Calculated properties

[HSE06+D3] trigonal Sb4TeSe3Br4 in P3m1, no. 156: calculated E_gap = 1.4 eV
[r2SCAN] Ir8Ni in I4/mmm, at 15 GPa: calculated E_gap = 0.0 eV